Calculated properties

According to rVV10, ZrSn$_{2}$SSe$_{5}$ in P3m1 (constrained to the TiSn$_{2}$SSe$_{5}$ lattice) has a computed smallest direct gap of 0.722 eV.
At the HSE12 level, Ga$_{2}$AlPSb$_{2}$ in Imm2 shows a computed smallest direct gap of 1.167 eV.
At the hybrid DFT (HSE06) level, GeTiO$_{4}$ in Pmma (constrained to the HfTiO$_{4}$ lattice) shows a computed smallest direct gap of 3.633 eV.
According to LDA+U, MgSnO$_{3}$ in C2/m has a computed smallest direct gap of 2.184 eV.